According to HISS+SOC, LaYSbBi [R3m] (+2% uniaxial strain along [11-20]) has a density of states within about 0.2 eV of the Fermi level of 0.105 states/eV per atom. At the WC level, Hf$_2$Ir$_2$Co$_2$ZnIn [P$\bar{4}$m2, tetragonal] shows a density of states within about 0.2 eV of the Fermi level of 0.363 states/eV per atom, a spin polarisation near the Fermi level of 72.11 % and a largest spin moment on one atom of 0.675 μB. According to LDA, MnFe$_3$ intermetallic [P4/mmm, tetragonal] has a density of states within about 0.2 eV of the Fermi level of 1.120 states/eV per atom, a mean Fermi velocity of 2.384 10⁵ m/s, a spin polarisation near the Fermi level of 40.34 % and a largest spin moment on one atom of 2.221 μB. At the r2SCAN level, hexagonal vanadium disilicide (-1% uniaxial strain along [0001]) shows a density of states within about 0.2 eV of the Fermi level of 0.525 states/eV per atom, an energy relative to the unstrained cell of 1.785 meV/atom and a uniaxial stress, positive in tension of -4.755 GPa.